First-principles data

formula  space group  system  theory  remark  result
PtAuIn2  P-3m1, No. 164  -  HSE06 hybrid DFT  -  DOS near EF (about ±0.2 eV) 0.348 states/eV per atom; average Fermi velocity 10.28 10⁵ m/s; VRH shear modulus G 20.43 GPa; Young's modulus E in the Hill approximation 57.38 GPa; stiffness matrix element C11 110.0 GPa; stiffness matrix element C12 97.19 GPa
Al3As2Sb  Imm2, No. 44  +1.5% biaxial strain in the (010) plane  PET-OMat-S (machine-learned potential)  -  average volume per atom 26 Å3/atom
InZnGa6  P4/mmm, No. 123  -  HSE06 hybrid DFT  -  formation enthalpy 0.1 eV/atom
Ba4ZnCdAs4  Cm, No. 8  -  HSE06 hybrid DFT  -  calculated minimum vertical band gap 1.056 eV
Cd3Sn2ZnO6  C2, No. 5  -  DD-RSH-CAM  -  calculated VBM–CBM gap 2.6 eV
ScCoFeGe2  I-4m2, No. 119  -1.5% biaxial strain in the (001) plane  DFT-LDA  -  average volume per atom 14 Å3/atom
Cd2SSe  I41/amd, No. 141  +0.75% biaxial strain in the (001) plane  DFT-LDA  -  average volume per atom 21 Å3/atom
Bi2O2Te  I4/mmm, No. 139  -0.8% biaxial strain in the (110) plane  LDA (VWN)  -  DOS near EF (about ±0.2 eV) 0.064 states/eV per atom
KCuH2  C2/m  -  r2SCAN meta-GGA  -  low-frequency dielectric constant 9
CaZr2Pt2  I4/mmm, No. 139  -  r2SCAN meta-GGA  -  DOS near EF (about ±0.2 eV) 0.464 states/eV per atom
SiGeN2O  P21  -  r2SCAN+D3(BJ)  doubtful: it includes the strain energy of another functional's geometry  energy of mixing ΔE_mix (reference states: Si2N2O and Ge2N2O, both in space group Cmc21) 2.766 meV per atom
ZnGeO3  Amm2, No. 38  +0.8% uniaxial strain along [010]  r2SCAN+D3(BJ)-ATM  -  calculated VBM–CBM gap 2.1 eV
InGaAlBSb4  I-4, No. 82  -  PET-OMAD-S (machine-learned potential)  -  average volume per atom 27 Å3/atom
NbGa3  I4/mmm  +1.6% uniaxial strain along [001], other dimensions held  HSEsol  -  lowest zone-center optical phonon frequency (negative if imaginary) 90.20 cm^-1
Mg6ZnAl  Amm2, No. 38  -  r2SCAN meta-GGA  -  electron-phonon coupling strength λ 0.461; conduction-electron mean free path at 300 K 10.88 nm
MgZn4S5  R3m, No. 160  -  DFT (PBEsol)  doubtful  c-axis component of the lattice thermal conductivity tensor at 300 K 13.44 W/m·K
Sc2ZrZn3  P4/mmm, No. 123  -  vdW-DF-C09  doubtful: it includes the strain energy of another functional's geometry  formation enthalpy -0.4 eV/atom
YScZn2  P4/mmm, No. 123  -  PET-MAD-S 1.6 (machine-learned potential)  -  VRH shear modulus G 37.20 GPa; Young's modulus E in the Hill approximation 94.31 GPa; stiffness matrix element C11 102.3 GPa; stiffness matrix element C12 53.22 GPa; stiffness matrix element C13 47.47 GPa; stiffness matrix element C33 108.0 GPa
Pb6SeTe5  C2/m, No. 12  -  PET-OMAD-S (machine-learned potential)  -  lowest zone-center optical phonon frequency (negative if imaginary) 24.12 cm^-1; lattice thermal conductivity at 300 K, averaged over x, y and z 1.308 W/m·K; Tr(κL)/3 at 300 K with zero isotopic mass variance 1.310 W/m·K
Hf2PdAl3  R-3m, No. 166  on the lattice of Hf2NiAl3  r2SCAN meta-GGA  -  resistivity ρ at 300 K 26 μΩ-cm
BaLa2ZrO6  R3, No. 146  -  SevenNet-l3i5 (machine-learned potential)  without LO-TO splitting  highest Γ-point phonon frequency 569 cm^-1
LiTiRhSn  F-43m, No. 216  -  DFT (PBEsol)  -  low-frequency dielectric constant 33
CaZnPH  R-3m, No. 166  -  r2SCAN meta-GGA  -  formation enthalpy -0.8 eV/atom
Hf3ZrPd2  P4mm, No. 99  -  PET-OMat-S (machine-learned potential)  -  lowest zone-center optical phonon frequency (negative if imaginary) 55.59 cm^-1
NaBC  P-6m2, No. 187  -  DFT (PBEsol)  -  electron effective mass m* 0.32 m_0
Ga4Sb3P  P-43m, No. 215  -  r2SCAN meta-GGA  -  formation enthalpy -0.3 eV/atom
CrCo5  P-62m, No. 189  on the lattice of CrIr5  r2SCAN meta-GGA  doubtful: this method may have relaxed the cell to another structure than the given one; without LO-TO splitting  highest Γ-point phonon frequency 311 cm^-1
Nb4W  I4/m, No. 87  +0.75% biaxial strain in the (001) plane  rev-vdW-DF2  -  DOS near EF (about ±0.2 eV) 1.160 states/eV per atom; strain energy 1.548 meV per atom; direction-averaged in-plane stress σip (positive for tension) 1.681 GPa
WFe2Ni  P4/mmm  at 2.5 GPa  PBEsol+SOC  -  magnetization M 0.4 Bohr magnetons per atom
Zr4PdHg  P4/mmm, No. 123  -  HSE06 hybrid DFT  -  average volume per atom 21 Å3/atom
Pd4Si  Cmmm, No. 65  -  PET-OMat-S (machine-learned potential)  without LO-TO splitting  highest Γ-point phonon frequency 339 cm^-1
Cu2In  C2/c, No. 15  +1.2% biaxial strain in the (010) plane  PBEsol+D3(BJ)  -  DOS near EF (about ±0.2 eV) 0.283 states/eV per atom